Compound & Symmetry & Functional & Remark & net magnetization [μ_B/atom] & measured \\
\hline
LiTbMgHg4 & R3m & r2SCAN & 4f moments left out & 0.00 & - \\
Eu4Ti3O10 (europium titanium oxide) & I4/mmm & PBE & - & 1.63 & - \\
SrFe2O4 (strontium iron oxide) & P2/c & r2SCAN+U & - & 0.00 & - \\
NiC3Bi & R-3m & r2SCAN+rVV10 & the magnetic order is undecided & 0.05 & - \\
SCl4 & I-43m & r2SCAN+D4 & - & 0.00 & - \\
Ba3Er4O9 (barium erbium oxide) & R3 & PBE & 4f moments left out & 0.00 & - \\
ZnHfF6 & P-31c & PBE & - & 0.00 & - \\
Sr2NbMoO6 (strontium niobium molybdenum oxide) & P2_1/c & HSE06 & - & 0.00 & - \\
Fe3O4 (iron oxide) & Imma & r2SCAN+U+rVV10 & - & 0.57 & Fe3O4 (spinel, Fd-3m): saturation moment per atom = 0.6 μB (from saturation magnetisation) \\
KNiI4 (potassium nickel iodide) & P-1 & PBE & - & 0.01 & - \\
K3FeO4 (potassium iron oxide) & P2_1/m & r2SCAN & - & 0.00 & - \\
BaAl2As2O7 & Cm & r2SCAN & - & 0.00 & - \\
Li2SiTeO6 & C2 & r2SCAN & - & 0.00 & - \\
Y2Ni8B2H3 & P6mm & PBE & - & 0.00 & - \\
NbCuSi2 (niobium copper silicide) & P4/nmm & r2SCAN & - & 0.00 & - \\
YThFe4Ge4 (yttrium thorium iron germanide) & P4/mmm & r2SCAN & the magnetic order is undecided & 0.00 & - \\
ReF4 & I4/mmm & r2SCAN+rVV10 & - & 0.00 & - \\
RhPS & R3 & PBE & - & 0.00 & - \\
CsNaP2S6 & C2 & r2SCAN+rVV10 & - & 0.00 & - \\
GdCd3 intermetallic & P6_3/mmc & r2SCAN & - & 0.00 & - \\
HfReSi (hafnium rhenium silicide) & P-62m & r2SCAN & - & 0.00 & - \\
BaAc2S4 (barium actinium sulfide) & I-42d & r2SCAN & - & 0.00 & - \\
Ba2PtH2 (barium platinum hydride) & I4/mmm & r2SCAN & - & 0.00 & - \\
RbRuTeO6 & Imma & r2SCAN & - & 0.00 & - \\